Within GGA-PBE, In4GaAs5 in Cm is found to have an a-axis length of 7.480 angstrom, a lattice constant b of 4.318 angstrom and a unit cell dimension c of 17.81 angstrom.